BaS₂O₇ (barium pyrosulfate) (P-1, No. 2), vacancy on the Ba sublattice, 1h position, fractional coordinates 0.5, 0.5, 0.5
functional: r2SCAN with HSE06 band edges
remark: further charges may be stable; From another starting structure this defect rearranged the whole cell, so a lower form exists, its energies are upper limits, and its levels may be wrong
trap level E_t − E_v (-1/-2): 3.17 eV
trap depth E_c − E_t (-1/-2): 3.85 eV